First-principles data

F on O's site next to Ge on Zr's site in monoclinic ZrO2 (P21/c) (charge 0, spin 1/2, on the O site with 3 Zr at a mean 2.09 Å, about C1 symmetry, nucleus: O with 3 Zr at 2.12 to 2.24 Å and 1 Ge at 2.23 Å, 2.23 Å from the atom with the most spin) was studied in r2SCAN on HSE06 geometries (remark: this charge is never the stable one), where its ¹⁷O nuclear quadrupole coupling e²Qq/h equals -1.75 MHz and its Voronoi spin population of the atom equals 0.104 electrons.

A defect pair of B on the Mg site and B on the Mg site in B1 MgO (charge -1, spin 1/2, about C2v symmetry, nucleus: O with 1 B at 1.50 Å and 5 Mg at 2.10 to 2.24 Å, 1.5 Å from the atom with the most spin, mean of 2 alike) was studied in r2SCAN on HSE06 geometries, where its ¹⁷O nuclear quadrupole coupling e²Qq/h equals -3.79 MHz and its Voronoi spin population of the atom equals 0.032 electrons.

A defect pair of Ta on the Hf site and H at an interstitial site in baddeleyite-type HfO$_2$ (charge +1, spin 1/2, about C1 symmetry, nucleus: O with 1 Ta at 2.09 Å and 3 Hf at 2.15 to 2.26 Å, 2.09 Å from the atom with the most spin) was studied in r2SCAN on HSE06 geometries (remark: this charge is never the stable one), where its ¹⁷O nuclear quadrupole coupling e²Qq/h equals -1.31 MHz and its Voronoi spin population of the atom equals 0.062 electrons.

Within r2SCAN on HSE06 geometries, a defect pair of Hf on the Si site and Cu at an interstitial site in alpha-quartz SiO$_2$ (charge +2, spin 1/2, about C1 symmetry, nucleus: O with 2 Si at 1.62 to 1.65 Å, 2.61 Å from the atom with the most spin) is found to have a ¹⁷O nuclear quadrupole coupling e²Qq/h of -4.64 MHz and a Voronoi spin population of the atom of 0.016 electrons.

Within r2SCAN on HSE06 geometries, a defect pair of Ga on the Hf site and H at an interstitial site in HfZrO$_4$ (Pc, monoclinic) (polar orthorhombic phase, Hf and Zr in alternate (001) planes, charge +1, spin 1/2, about C1 symmetry, nucleus: O with 1 Hf at 2.02 Å, 1 Zr at 2.14 Å and 1 O at 2.27 Å, with the most spin) (remark: a lower, rearranged state exists) is found to have a ¹⁷O nuclear quadrupole coupling e²Qq/h of -8.89 MHz and a Voronoi spin population of the atom of 0.537 electrons.

Within r2SCAN on HSE06 geometries, Mn on the Y site in cubic Y$_2$O$_3$ (Ia-3, cubic) (charge -1, spin 5/2, on the Y site with 6 O at a mean 2.28 Å, about S6 symmetry, nucleus: O with 3 Y at 2.22 to 2.29 Å and 1 Mn at 2.30 Å, 2.3 Å from the atom with the most spin, mean of 6 alike) is found to have a ¹⁷O nuclear quadrupole coupling e²Qq/h of -1.76 MHz and a Voronoi spin population of the atom of 0.047 electrons.

Within r2SCAN on HSE06 geometries, a defect pair of Ca on the Ga site and a vacant O site in monoclinic Ga$_2$O$_3$ (charge 0, spin 1/2, on the O site with 3 Ga at a mean 1.91 Å and the Ga site with 6 O at a mean 2.00 Å, about C1 symmetry, nucleus: O with 3 Ga at 1.85 to 1.97 Å, 1.85 Å from the atom with the most spin) (remark: this charge is never the stable one) is found to have a ¹⁷O nuclear quadrupole coupling e²Qq/h of 6.40 MHz and a Voronoi spin population of the atom of 0.070 electrons.

Within PBEsol on HSE06 geometries, a defect pair of N on the O site and N on the O site in tetragonal ZrSiO$_4$ (I4$_1$/amd, tetragonal) (charge -1, spin 1/2, about C1 symmetry, nucleus: O with 1 Si at 1.62 Å and 2 Zr at 2.21 to 2.24 Å, 2.87 Å from the atom with the most spin) (remark: this charge is never the stable one; the sign means little, as η is near 1) is found to have a ¹⁷O nuclear quadrupole coupling e²Qq/h of 2.36 MHz.

A defect pair of Al on the Ti site and Mg on the Ti site in rutile TiO$_2$ (P4$_2$/mnm, tetragonal) (charge 0, spin 1/2, about C1 symmetry, nucleus: O with 1 O at 1.33 Å, 1 Al at 1.94 Å, 1 Mg at 2.29 Å and 1 Ti at 2.63 Å, 1.33 Å from the atom with the most spin) was studied in DD-PBE0 on HSE06 geometries (remark: a lower, rearranged state exists; the sign means little, as η is near 1), where its ¹⁷O nuclear quadrupole coupling e²Qq/h equals -14.8 MHz.

Within r2SCAN on HSE06 geometries, Nb on the Al site in α-Al$_2$O$_3$ (charge 0, spin 1, about C3 symmetry, nucleus: O with 3 Al at 1.84 to 2.01 Å and 1 Nb at 2.12 Å, 2.12 Å from the atom with the most spin, mean of 3 alike) is found to have a ¹⁷O nuclear quadrupole coupling e²Qq/h of 2.52 MHz and a Voronoi spin population of the atom of 0.046 electrons.

Within r2SCAN on HSE06 geometries, Y on the Ge site in tetragonal GeO$_2$ (charge 0, spin 1/2, about Cs symmetry, nucleus: O with 3 Ge at 1.88 to 1.93 Å, 2.58 Å from the atom with the most spin, mean of 2 alike) is found to have a ¹⁷O nuclear quadrupole coupling e²Qq/h of 7.00 MHz and a Voronoi spin population of the atom of 0.051 electrons.

Within r2SCAN on HSE06 geometries, Mn on Ti's site in tetragonal SrTiO3 (I4/mcm) (charge -1, spin 2, about C1 symmetry, nucleus: O with 1 Ti at 1.93 Å, 1 Mn at 1.95 Å and 4 Sr at 2.62 to 2.87 Å, 1.95 Å from the atom with the most spin) (remark: some of the distortion may be the host's own) is found to have a ¹⁷O nuclear quadrupole coupling e²Qq/h of -2.79 MHz and a Voronoi spin population of the atom of 0.031 electrons.